LiPrSn [P6_3mc]
functional: r2SCAN meta-GGA
formation energy: -0.77 eV/atom

LiMn2Ge [P4/mmm]
functional: r2SCAN meta-GGA
calculated band gap: 0.00 eV

KAuI2 [I4/mcm]
functional: r2SCAN+rVV10
formation energy: -0.82 eV/atom

BaHfSe3 [Pnma]
functional: r2SCAN meta-GGA
volume: 28.0 Å³/atom

Ac3SnSe3 [C2]
functional: r2SCAN+rVV10
volume: 31.0 Å³/atom

Ti2Ni3Sn2 [R3m]
functional: r2SCAN meta-GGA
net magnetic moment: 0.00 μB/atom

HfRuSi [P-62m]
functional: the learned potential PET-MAD (at r2SCAN's structures)
formation energy by a learned potential: -0.992 eV per atom
height by a learned potential above the mixture, or above the other try: -114 meV per atom
pressure by a learned potential at DFT's cell: 0.0 GPa

CsMnN2 [Fd-3m]
functional: r2SCAN+rVV10
net magnetic moment: 0.00 μB/atom

Tl2MgBr4 [I4/mmm]
functional: r2SCAN+rVV10
calculated least direct gap: 3.92 eV

CuBe2B [Fm-3m]
functional: r2SCANh
density: 4.73 g/cm³
energy above competing phases: 453 meV/atom

CuMnF4 [I4/mcm], double counting: following, kelvin: 600
functional: PBEsol+DMFT at 600 K
magnetic ions' share of the states at the poorer edge of the gap by DMFT, taken as 0 if there is no gap or a wide band sets it: 86 %

LiAsO2 [P2/c]
functional: r2SCAN meta-GGA
net magnetic moment: 0.00 μB/atom